{"formula": "α-Al₂O₃", "sg": "#167", "case": "Cl-for-O substitution, 1×10²⁰ cm⁻³ of defects in the +1 charge state, neglecting phonon-carrier scattering", "xc": "HSE06 (partly with r²SCAN force constants) + T-matrix and Boltzmann transport", "remark": "the same calculation in r2SCAN missed its lab check on dopants that give free carriers; the defect's scattering is probably a little low", "lattice thermal conductivity perpendicular to the c axis at 300 K [W/mK]": 31.8, "c-axis lattice thermal conductivity κL at 300 K [W/mK]": 33.2}
{"formula": "CH₃CH₂CHC* → CH₃CHCHC* + H* on Ru(0001)", "xc": "r²SCAN+rVV10//rev-vdW-DF2", "remark": "not checked against measurements", "reaction energy relative to isolated adsorbed species, without coadsorbate interactions [eV]": -0.31}
{"formula": "La2Ni2In", "sg": "P4/mbm", "case": "r2SCAN structure", "xc": "r2SCAN", "mean Fermi velocity vF [×10⁵ m/s]": 4.24}
{"formula": "zinc blende Al0.83Sc0.17N with Ga on 8.33% of the cation sites", "case": "stress-free, one quasi-random Al36Sc8Ga4N48 cell", "xc": "r²SCAN+rVV10", "mean net Bader charge of Al [e]": 2.49, "mean net Bader charge of Sc [e]": 1.87, "mean net Bader charge of Ga [e]": 1.61, "mean net Bader charge of N [e]": -2.31}
{"formula": "N_O in amorphous In-Ga-Zn-O (In:Ga:Zn = 3:1:2)", "case": "O site, original bond lengths Ga–O 1.85 Å, Zn–O 2.02 and 2.05 Å, In–O 2.11 Å, EF at the CBM, referenced to ½N₂ and ½O₂", "xc": "HSE06", "remark": "a learned potential made the glass; not checked against measurements, and a related check on crystals missed; a single hole may be bound too weakly; one site in one model", "E^f (q = 0) [eV]": 4.90}
{"formula": "an O vacancy holding one H in amorphous In-Ga-Zn oxide (In:Ga:Zn = 1:3:2)", "case": "mean over sites", "xc": "DD-PBE0 + transition-state theory with r²SCAN prefactors", "remark": "a learned potential made the glass; not checked against measurements", "base-10 logarithm of the transition-state-theory rate (per second) of the lowest-barrier H hop between metal neighbors, q = +1, 100 °C": -10.0, "base-10 logarithm of the transition-state-theory rate (per second) of the lowest-barrier H hop between metal neighbors, q = +1, 250 °C": -3.3, "base-10 logarithm of the transition-state-theory rate (per second) of the lowest-barrier H hop between metal neighbors, q = +1, 400 °C": 0.5}
{"formula": "amorphous InGaZnO₄", "case": "In atom (bonded to 5 O; 3.55 Å from the defect) at an O vacancy (charge 0; the missing O was bonded to 2 In and 1 Ga; nearest metals Ga at 1.7 Å, In at 1.9 Å, In at 2.7 Å, In at 3.5 Å and In at 3.6 Å)", "xc": "r2SCAN", "remark": "not checked against measurements; a learned potential made the glass; with the core hole its sign may differ", "initial-state In 1s binding energy relative to the average for indium in the defect-free film [eV]": -0.28, "initial-state In 1s core-level shift (CLS) from the same atom's binding energy in the pristine structure [eV]": -0.05}
{"formula": "adlayer of dmbd on Al-terminated RuAl(100)", "case": "1.07 nm² cell, dmbd: 2,3-dimethylbutadiene", "xc": "rev-vdW-DF2", "electron work function at a surface coverage of 0.9 nm⁻² [eV]": 3.46, "Bader net charge per adsorbed species (mean) at 0.9/nm² [e]": -1.54, "electron work function at a surface coverage of 1.9 nm⁻² [eV]": 3.51, "Bader net charge per adsorbed species (mean) at 1.9/nm² [e]": -1.49, "electron work function at a surface coverage of 2.8 nm⁻² [eV]": 3.49, "Bader net charge per adsorbed species (mean) at 2.8/nm² [e]": -1.46}
{"formula": "β-Si₃N₄(0001) surface with 6.0 NH₂/nm² and 6.0 NH/nm²", "case": "reaction N-Hf(NH2)(NEtMe)2* + NH3 → N-Hf(NH2)2(NEtMe)* + HNEtMe (co-reactant's ligand exchange; following N-H* + Hf(NEtMe)4 → N-Hf(NEtMe)3* + HNEtMe and then N-Hf(NEtMe)3* + NH3 → N-Hf(NH2)(NEtMe)2* + HNEtMe; the grafted Hf is bonded to one NH and one NH2 of the surface), surface supercell of 1.50 nm²", "xc": "transition-state theory on rev-vdW-DF2//r²SCAN+rVV10", "remark": "r2SCAN+rVV10 missed its lab check on barriers; the products lie above the transition state", "decadic logarithm of the rate per available site in 1/s, from the gas phase over the barrier, at 1 Torr and 100 °C": -1.2, "decadic logarithm of the rate per available site in 1/s, from the gas phase over the barrier, at 1 Torr and 200 °C": -0.5, "decadic logarithm of the rate per available site in 1/s, from the gas phase over the barrier, at 1 Torr and 300 °C": 0.0, "decadic logarithm of the rate per available site in 1/s, from the gas phase over the barrier, at 1 Torr and 400 °C": 0.3, "log10 k (s⁻¹) for barrier crossing from the adsorbed state, 100 °C": 3.1, "log10 k (s⁻¹) for barrier crossing from the adsorbed state, 200 °C": 5.1}
{"formula": "pristine Cu(111)", "case": "ordered monolayer of the phosphonic acid C12H27O3P (R-PO(OH)2 → RPO3* + H2, R = dodecyl)", "xc": "BEEF-vdW on rev-vdW-DF2 geometries", "remark": "this kind of calculation missed its lab check; at one density or more, includes a rearrangement of the surface; at one density or more, without spin, though the layer may be magnetic", "packing density with the lowest energy per molecule among 3.64, 4.55 and 5.21 [molecules/nm²]": 4.55}
{"formula": "amorphous HfO2 with 6.7 OH per nm²", "case": "surface Hf atom (bonded to 7 O; 2.6 Å below the adsorbate-free surface's top heavy atom) beside intact adsorbed Zr(NMe2)4, coverage 0.84 per nm²", "xc": "r²SCAN ΔSCF on r²SCAN+rVV10 geometries", "remark": "its lab check passed, but had no case like this; one small patch, and a learned potential made the glass; its calibration, in a metal, may not carry over; at best metastable, as a reacted form is lower; a bond of the surface opens; less sure for a transition metal in a compound", "Hf 4f7/2 BE (vs. E_vac of the adsorbate-free surface, one-point calibration to experiment) [eV]": 21.09}
{"formula": "BCl₃/Cu₂O(111), clean surface", "case": "adsorbed as the whole molecule, 0.81 per square nanometre", "xc": "r²SCAN+rVV10", "remark": "the surface is metastable, as it has a lower form", "shortest Cl-Cu bond length between adsorbate and surface [Å]": 2.20, "shortest B-O bond length between adsorbate and surface [Å]": 1.41, "largest change in B-Cl bond length on adsorption [Å]": 0.246}
{"formula": "amorphous In-Ga-Zn-O (In:Ga:Zn = 3:2:1)", "case": "H atom (neighbours Ga at 1.66 Å (which has 3 O), In at 2.40 Å (4 O); nearest O at 2.79 and 2.80 Å) at an O vacancy holding one H (charge 0; as H on metal; the missing O was bonded to 2 In, 1 Ga and 1 Zn; nearest metals Ga at 1.9 Å, In at 2.4 Å, Zn at 2.5 Å, In at 2.6 Å and In at 3.6 Å)", "xc": "HSE06 on r²SCAN geometries", "remark": "not checked against measurements; a learned potential made the glass; it may ionize in a larger cell; this form is never the stable one in HSE06", "isotropic hyperfine coupling a_iso(¹H) [MHz]": 119, "principal value of A(¹H) with the smallest magnitude [MHz]": 116, "intermediate-magnitude principal value of the ¹H hyperfine tensor [MHz]": 117, "¹H hyperfine interaction along the principal axis of strongest coupling [MHz]": 126}
{"formula": "α-cristobalite SiO2(101) with 4.9 single silanols per nm²", "case": "C atom (in a molecule with no bond to the surface; bonded to 2 H and 2 C) of intact adsorbed (3-aminopropyl)triethoxysilane, coverage 0.61 per nm²", "xc": "r²SCAN ΔSCF on r²SCAN+rVV10 geometries", "remark": "not checked against measurements", "core-level C 1s binding-energy shift (relative to C bonded to 2 H and 2 C in gaseous APTES) [eV]": 0.46, "initial-state part of the C 1s shift (relative to C bonded to 2 H and 2 C in gaseous APTES) [eV]": 0.99, "final-state (screening) part of the C 1s shift (relative to C bonded to 2 H and 2 C in gaseous APTES) [eV]": -0.53}
{"formula": "fluorinated wurtzite ZnO (101̄0) surface with an F coverage of 11.9 nm⁻²", "case": "ligand transfer F* + SiBr4 → Br* + SiFBr3, which hands Br to a top Zn atom (originally bonded to 4 F and 1 O), cell area 1.34 nm²", "xc": "ωB97M-V//r²SCAN+rVV10", "remark": "r2SCAN+rVV10 missed its lab check on barriers; the surface is metastable, as it has a lower form", "activation barrier relative to the adsorbed state [eV]": 0.42, "ΔETS (relative to the separated reactants) [eV]": -0.17, "reverse activation energy from the adsorbed products [eV]": 1.62, "overall barrier height with desorption, max(Ej − Ei) for state j after state i [eV]": 0.55}
{"formula": "hexagonal Zr", "sg": "#194", "case": "diffusion of interstitial O, direction of maximum diffusivity, only weakly anisotropic, in 1 bar H₂O + 1 bar H₂, extrapolated from the dilute limit ignoring compound formation", "xc": "PBEsol + harmonic transition-state theory on rescaled r²SCAN geometries and vibrations", "remark": "the same calculation in r2SCAN missed its lab check on diffusivities; beyond the dilute limit, so only a formal value", "base-10 logarithm of the permeability in atoms per meter per second at 100 °C": 38.4, "base-10 logarithm of the permeability in atoms per meter per second at 400 °C": 30.4, "base-10 logarithm of the permeability in atoms per meter per second at 800 °C": 26.9}
{"formula": "H₃O⁺-assisted cleavage of the Si–O bond by HF in water for the Si(OH)₃-OSi(OH)₃ cluster model of SiO₂", "case": "associative route in 1 M pre-associated etchant with 3 extra explicit solvent waters", "xc": "r²SCAN-D4/SMD//B3LYP-D4", "remark": "this method missed its lab check", "Δ‡G at 25 °C (greatest increase from the reactants or any preceding local minimum) [kJ/mol]": 52.3, "log10(k_Eyring/s⁻¹) per bond at 25 °C with 1 mol/L pre-associated etchant": 3.6}
{"formula": "an O vacancy near the interface of amorphous Al2O3 on amorphous InGaZnO4", "case": "6.4 Å into the amorphous InGaZnO4 from interface 1, at a site bonded to 2 In + 2 Zn", "xc": "HSE06", "remark": "one site in one model", "total spin magnetic moment (q = +1) [μB]": 1, "shortest Zn-In distance across the vacancy in charge state +1 [Å]": 3.16, "maximum Hirshfeld spin moment on a single atom (In), charge state +1 [μB]": 0.16}
{"formula": "isolated neutral Mn–In atom pair", "case": "lowest-energy electronic solution found, classical scattering integral over the repulsive part of the pair potential, energy as ECM", "xc": "scalar-relativistic MP2", "remark": "not checked against measurements; less sure, as one determinant describes the pair poorly", "cross section for momentum transfer at an energy of 100 eV [Å²]": 4.37, "cross section for momentum transfer at an energy of 300 eV [Å²]": 2.68, "cross section for momentum transfer at an energy of 1000 eV [Å²]": 1.43, "cross section for momentum transfer at an energy of 3000 eV [Å²]": 0.762}
{"formula": "HfCp2Me2 adsorbed on TiN(111), with a full layer of O in the places of the next N", "case": "adsorbed as the whole molecule, 1.08 per square nanometre", "xc": "rev-vdW-DF2", "remark": "an idealized termination; a bond of the surface opens", "shortest C-Ti bond length between adsorbate and surface [Å]": 2.23}
{"formula": "5-layer stack of WSe2 in AbA CaC AbA BaB AcA stacking", "case": "stacking notation starts at the bottom, capitals mark anions", "xc": "rev-vdW-DF2", "remark": "not checked against measurements", "Δz between the facing atomic planes of layers 1 and 2 (bottom layer = 1) [Å]": 3.187, "Δz between the facing atomic planes of layers 2 and 3 (bottom layer = 1) [Å]": 3.187, "Δz between the facing atomic planes of layers 3 and 4 (bottom layer = 1) [Å]": 3.178, "Δz between the facing atomic planes of layers 4 and 5 (bottom layer = 1) [Å]": 3.187}
{"formula": "amorphous In-Ga-Zn-O (In:Ga:Zn = 1:3:6)", "case": "O atom (neighbours Ga at 1.79 Å (which has 4 O), Zn at 1.96 Å (3 O), In at 2.14 Å (5 O); 2.43 Å from the defect) at interstitial H (charge -1; as H on metal; nearest metals Zn at 1.7 Å, In at 1.8 Å, In at 2.7 Å, Zn at 3.3 Å and In at 3.4 Å)", "xc": "HSE06 ΔSCF on r²SCAN geometries", "remark": "not checked against measurements; a learned potential made the glass; usually not the lowest form at this charge; without the cell's charged background, about 0.2 eV higher per unit of positive charge", "O 1s XPS binding energy shift vs. the mean over O atoms in the defect-free film [eV]": -0.29}
{"formula": "CHCCHCHC(ads) → CCHCHC(ads) + CH(ads) on Ir(111)", "xc": "RPBE//rev-vdW-DF2", "remark": "not checked against measurements", "reaction energy relative to isolated adsorbed species, without coadsorbate interactions [eV]": -0.27}
{"formula": "amorphous Ga-Zn oxide (Ga:Zn = 5:1)", "case": "Zn atom (neighbours O at 1.90, 1.96, 1.97, 2.13 and 2.29 Å; nearest metal Ga at 3.16 Å), defect-free, quenched sample 2", "xc": "r2SCAN", "remark": "not checked against measurements; a learned potential made the glass", "initial-state Zn 1s binding energy relative to the average for zinc in the defect-free film [eV]": -0.45}
{"formula": "clean MgO(100) surface", "case": "reaction Mg* + 2 Hhfac(g) → Mg vacancy holding 2 H + Mg(hfac)2(g) at a top Mg atom (originally bonded to 5 O), cell area 1.41 nm²", "xc": "HSE06-D3(BJ)//r²SCAN+rVV10", "remark": "r2SCAN+rVV10 missed its lab check on which materials etch", "energy change of the overall reaction per etched atom [eV]": -0.10}
{"formula": "gaseous SiHMe(OEt)2", "case": "name: diethoxy(methyl)silane (DEMS)", "xc": "ωB97M-V without VV10//ωB97X-D3(BJ)", "magnitude of the dipole moment [D]": 1.03}
{"formula": "As-doped 4H-SiC (P6₃mc, 3.0×10²¹ cm⁻³, 6.25% of Si sites substituted)", "case": "neutral dopants periodically arranged on quasi-cubic sites (4 C neighbors, symmetry 3m), undoped lattice constants from r2SCAN, SOC omitted", "xc": "TASK on r²SCAN geometries", "remark": "not checked against measurements; another form is close in energy, and other methods may prefer it", "shift with doping of the lowest-lying state of the split conduction band minimum (CBM) [eV]": -0.190, "unfolded spectral weight of the lowest component of the split conduction band minimum [%]": 86, "ΔE of the second-lowest split CBM level (doped minus undoped) [eV]": 0.110, "spectral weight of the second-lowest level of the split conduction band edge [%]": 8}
{"formula": "organosilicate glass (SiCOH) with two methyl groups to three Si (modelled as Si27C18O45H54)", "case": "reaction Si-CH3 + H2S → Si-SH + CH4 of one molecule with one Si-CH3 bond, at one 1.85 Å bond picked as typical, with the attacked Si bonded to 3 O and 1 C, and the leaving C to 3 H and 1 Si at angles of 108°, 112° and 113° to the bond", "xc": "rev-vdW-DF2 on r²SCAN+rVV10 geometries", "remark": "not checked against measurements; the glass is a bond-switching model", "E(pre-reaction complex) − E(empty glass) − E(free molecule) [eV]": -0.26}
{"formula": "bare Au(111)", "case": "ordered monolayer of the phosphonic acid C6H7O3P (R-PO(OH)2 → RPO3H* + ½ H2, R = phenyl), 3.43 molecules per nm², 1 per cell", "xc": "rev-vdW-DF2", "remark": "not checked against measurements; without the herringbone reconstruction", "energy change per molecule on reaction of the gas with the uncoated surface (negative if energy is released) [eV]": -0.65, "ΔE_rxn per unit area (vs uncoated surface + gas, negative if exothermic) [eV/nm²]": -2.2, "φ (uncoated substrate) [eV]": 5.46}
{"formula": "m-ZrO₂", "case": "Rh-for-Zr substitution, growth conditions chosen to minimise the dopant's formation energy, chemical potentials of -0.32 eV (Rh) and -8.68 eV (Zr) referenced to the elements", "xc": "r²SCAN with HSE06 band edges", "remark": "not checked against measurements", "formation energy E_f of the defect with charge +4 for a Fermi level at the top of the valence band [eV]": -0.83, "formation energy E_f of the defect with charge +2 for a Fermi level at the top of the valence band [eV]": -0.28, "formation energy E_f of the defect with charge +1 for a Fermi level at the top of the valence band [eV]": 0.44, "formation energy E_f of the defect with charge 0 for a Fermi level at the top of the valence band [eV]": 1.74, "formation energy E_f of the defect with charge -1 for a Fermi level at the top of the valence band [eV]": 3.75, "formation energy E_f of the defect with charge -2 for a Fermi level at the top of the valence band [eV]": 7.88}
{"formula": "amorphous In-Ga-Zn-O (In:Ga:Zn = 4:1:1)", "case": "H atom (neighbours In at 1.89 Å (which has 5 O), Zn at 2.01 Å (4 O), In at 2.04 Å (5 O); nearest O at 2.52 and 2.55 Å) at interstitial H (charge -1; as H on metal; nearest metals In at 1.9 Å, Zn at 2.0 Å, In at 2.0 Å, Ga at 3.2 Å and In at 3.5 Å)", "xc": "HSE06 on r²SCAN geometries", "remark": "such values missed their lab check, which had only other elements; a learned potential made the glass; usually not the lowest form at this charge", "nuclear quadrupole coupling constant C_Q of ²H [MHz]": 0.028, "quadrupole asymmetry parameter η": 0.87}
{"formula": "monoclinic ordered Hf₀.₅Zr₀.₅O₂", "sg": "#7", "case": "C-for-O substitution, polar orthorhombic phase, Hf and Zr in alternate (001) planes, charge +3, spin 1/2, on the O site with 2 Hf and 2 Zr at a mean 2.19 Å, about C1 symmetry, nucleus: O with 2 Zr at 2.12 to 2.30 Å and 2 Hf at 2.12 to 2.33 Å, 2.76 Å from the atom with the most spin", "xc": "HSE06", "a_iso(¹⁷O) [MHz]": -12.7, "¹⁷O dipolar hyperfine coupling T (A∥ = a_iso + 2T) [MHz]": -4.59, "local spin population from Voronoi analysis [electrons]": 0.032, "Ns↑ − Ns↓ in the atom's PAW sphere [electrons]": 0.002, "integrated p spin density inside the atomic PAW sphere [electrons]": 0.020}